First-principles data

With r2SCAN+rVV10, we obtain for rhombohedral Cs2B12I12 (space group R-3) a hole mass (in the ab plane) of 3.5 m_e.
Calculations on trigonal TiP2O6F2 (space group P-3) with r2SCAN+rVV10 yield a hole mass (in the ab plane) of 4.5 m_e and a hole mass (along c) of 29 m_e.
Calculations on monoclinic Ti2O(AsO4)2·H2O (space group C2) with r2SCAN yield a hole mass (along a) of 3.2 m_e, a hole mass (along b) of 3.6 m_e and a hole mass (normal to the ab plane) of 7.8 m_e.
Calculations on monoclinic TbS2 (space group P21/c) with r2SCAN yield a hole mass (along c) of 0.20 m_e, a hole mass (along b) of 0.38 m_e and a hole mass (along a) of 7.7 m_e.
Calculations on tetragonal Ba2ZrSe2S2 (space group I4/mmm) with r2SCAN+rVV10 yield a hole mass (in the ab plane) of 1.5 m_e and a hole mass (along c) of 0.49 m_e.
Calculations on orthorhombic La3SbSe6 (space group Cmc21) with r2SCAN+rVV10 yield a hole mass (along c) of 1.5 m_e, a hole mass (along a) of 3.4 m_e and a hole mass (along b) of 3.5 m_e.